Q: What does HSE06 give for Pd8PtBa3 [R-3m]?
A: The E_f is -0.6 eV per atom.

Q: What does r2SCAN give for Mo2TiTaNb3 [R-3m] (2 + 2 superlattice)?
A: The mass density is 9.726 g/cc, the nearest-neighbor distance averaged over all atoms is 2.703 angstrom, the unit-cell edge length a is 4.604 angstrom, the cell length c is 39.03 angstrom, the average nearest-neighbor distance around Ta (CN = 14) is 3.003 angstrom and the average nearest-neighbor distance around Ti (CN = 14) is 2.991 angstrom.

Task: estimate the LAK result for Ba2FeRuO6 [Fm-3m].
Answer: maximum local spin moment 4.085 Bohr magnetons

Task: estimate the PET-OMat-S (machine-learned potential) result for PtNiTi4 [P4/mmm] (1 + 1 superlattice).
Answer: E_f -0.5 eV per atom

Task: estimate the PBEsol result for Ga2Zn2Y [P4/nmm].
Answer: average volume per atom 18 Å³ per atom

Q: What does rSCAN give for MgHgCd2Se4 [I-4] (1 + 1 superlattice)?
A: The calculated energy gap is 1.1 eV.

Task: estimate the optB86b-vdW+SOC result for rutile VO2 [P42/mnm].
Answer: magnetic moment per atom 0.3 μB/atom

Q: What does r2SCAN give for Sc4IrNi2Zn [R-3m]?
A: The E_f is -0.6 eV per atom.

Task: estimate the PBEsol result for Ba2Ca2SeSTe2 [P-1] (2 + 2 superlattice).
Answer: harmonic mean of the directional hole effective masses 0.399 m0

Q: What does PBEsol give for Au3Pt [R-3m]?
A: The E_f is 0.0 eV per atom.

Q: What does GLLB-SC give for SnSeS [P3m1] (4 + 4 superlattice)?
A: The electron effective mass is 0.40 m0.

Q: What does r2SCAN give for DyCuOSe [P4/nmm]?
A: The magnetic moment per atom is 1.2 μB/atom.